First-principles data

* hydroxylated α-cristobalite SiO2(101) (single silanols, 4.9 OH/nm²), band of the Si-O stretch of OH bonded to Si (mixed with the motion of the slab's own bonds; bend of OH bonded to Si; the higher in wavenumber of 2 such; 6 modes per cell) at the reacting site before the step O-MoOCl3* + NH3 → O-MoOCl2(NH2)* + HCl (earlier: MoOCl4 binds at O-H and loses Cl as HCl), in-plane cell area of 1.6 nm²: GGA-PBEsol bond length averaged over the stretching bonds 1.630 angstrom